Computed values

Compound, System, Method, Remark, Arrhenius activation energy of desorption of the gaseous product (250 °C) [eV], Log10 of the rate constant of desorption of the gaseous product in s⁻¹ (250 °C)
"methylated amorphous SiO2 (a model of SiOCH), with 2.8 Si-CH3 and 1.4 OH per nm²", "reaction O-H* + Ru(EtCp)(dmpd) → O-Ru(EtCp)* + Hdmpd (Ru(EtCp)(dmpd) = (2,4-dimethylpentadienyl)(ethylcyclopentadienyl)ruthenium) at a full inhibitor layer of bis(dimethylamino)dimethylsilane (bound by SiMe2(NMe2)2 + H* → SiC4H12N* + C2H7N; 0.7 per nm²), 1.45 nm² cell, gas at 10 Pa", transition-state theory on optB88-vdW//r²SCAN+rVV10, not checked against measurements; one patch of a glass that a learned potential made; the slab may have a lower form; with estimated vibrations, 1.69, 3.4
a-Si3N4 with an areal density of 4.3 per nm² for NH2 and 4.3 per nm² for NH, "reaction C5H9O2* + H* → tBuCOOH at a full inhibitor layer of pivalic acid (bound by tBuCOOH + NH2* → C5H9O2* + NH3; 3.4 per nm²), 1.16 nm² supercell", transition-state theory on rev-vdW-DF2//r²SCAN+rVV10, r2SCAN+rVV10 missed its lab check on layers' densities and losses; its edge-sharing tetrahedra may be unusually reactive; one patch of a glass that a learned potential made; the slab has a lower form, 1.91, 1.1